DFT results

Calculations on Ag2Li2TiS4 in Aem2 with MS-B86bl yield a hole mass (harmonic mean over directions) of 1.028 m_e. Calculations on Ga5 Hf1 Mn2 in I4/mmm (alternating spin-up and spin-down (101) planes) with r²SCAN yield a density of 8.457 g/cm³ and a mean distance to the nearest neighbour of 2.665 Å. Calculations on Ba3 Ni2 O5 in Immm with HSE06 yield a net moment of 0.0 μB per atom. Calculations on Gd3 Si2 in P4/mbm with r²SCAN yield a net moment of 4.8 μB per atom.